Computed values

ordered Hf0.5Zr0.5O2 (Pc, No. 7), Sr on the Hf site next to Ta on the Hf site, polar orthorhombic phase, Hf and Zr in alternate (001) planes, charge 0, spin 1/2, about C1 symmetry, nucleus: Zr with 7 O at 2.01 to 2.33 Å, 2.1 Å from the atom with the most spin / r2SCAN on HSE06 geometries (remark: this charge is never the stable one) / ⁹¹Zr quadrupole coupling constant C_Q -16.2 MHz / net spin within the atom's Voronoi cell -0.012 electrons
monoclinic ZrO2 (P21/c), Se on O's site, charge +3, spin 1/2, on the O site with 3 Zr at a mean 2.09 Å, about C1 symmetry, nucleus: Zr with 7 O at 2.03 to 2.30 Å and 1 Se at 3.54 Å, 3.54 Å from the atom with the most spin / HSE06 (remark: this charge is never the stable one; the sign means little, as η is near 1) / ⁹¹Zr quadrupole coupling constant C_Q 25.9 MHz / asymmetry of the EFG tensor 0.90
zircon (ZrSiO4), La on the Zr site, charge +1, spin 1, about C1 symmetry, nucleus: Zr with 8 O at 2.05 to 2.31 Å, 2.11 Å from the atom with the most spin / HSE06 (remark: the defect's images may have set the spin's place) / ⁹¹Zr quadrupole coupling constant C_Q -26.3 MHz / asymmetry of the EFG tensor 0.65 / net spin within the atom's Voronoi cell -0.014 electrons / s-projected spin magnetization within the atom's PAW sphere -0.002 electrons / p contribution to the site's PAW-sphere spin magnetisation -0.001 electrons / d contribution to the site's PAW-sphere spin magnetisation -0.010 electrons
wurtzite AlN (P63mc, No. 186), Ca on the Al site next to Zr on the Al site, charge -1, spin 1/2, about Cs symmetry, nucleus: Zr with 5 N at 2.07 to 2.73 Å, part of the defect and with the most spin / r2SCAN on HSE06 geometries (remark: not checked against measurements) / ⁹¹Zr quadrupole coupling constant C_Q -12.5 MHz